HSE06 on r2SCAN geometries predicts that a Zn atom (bonded to 4 O at 1.88 to 2.04 Å) in amorphous InGaZnO_x (In/Ga/Zn molar ratio 1/1/4) (defect-free, quenched sample 5) (remark: such values missed their lab check; a learned potential made the glass) has a quadrupole coupling C_Q of ⁶⁷Zn of -26.7 MHz.